First-principles data

1. Al2O3 (R-3c), cleavage along a (01-12) plane doped with Ca at Al sites, corundum-type structure, 2.05 Ca per nm² or 1 per 2 primitive cells of the plane, neutral cell, cut between atomic planes 1.35 Å apart, with O outermost on both sides, with Ca on the relaxed surface after cleaving: r2SCAN (remark: may depend on the slab's thickness; on a k-mesh that may miss the band edges) computed slab band gap including surface states 0.32 eV
2. clean In0.5Ga0.5As(110) surface, recoil ejection of In from the surface, kick 25° from the outward normal at a random open azimuth to the In atom with 3 In-As bonds to the surface, 0.71 Å below the highest atom, 1.46 nm² cell at 0 K: r2SCAN (remark: on a coarse k-mesh that may miss the band edges) computed bandgap (Eg) of the slab model before recoil momentum is imparted 1.65 eV